We ran r2SCAN meta-GGA on W substituting for Bi in MgBi2O6 in P42/mnm (1 in 8) and found that its lattice constant a is 4.828 Å, its lattice constant c is 9.747 Å, its mean distance from the doped site to its 6 nearest neighbours is 1.937 Å and its change in volume per atom is -0.745 %.

We ran HSE06 hybrid DFT on the (101) surface of Pd4AuCu in P4/mmm (10.7 Å film) and found that its work function is 4.90 eV.